First-principles data

Within r²SCAN+rVV10, the reaction Ti(NMe2)4 → C8H23N4Ti* + H* (by C-H scission; Ti(NMe2)4 = tetrakis(dimethylamido)titanium) on clean (0001) surface of cobalt (0.84 nm² cell) (remark: crowded by its periodic images) is found to have a Bader charge of the reacting Co atom at the transition state of 0.06 e, a Bader charge of the reacting C atom at the transition state of 0.22 e and a Bader charge of the reacting H atom at the transition state of -0.12 e.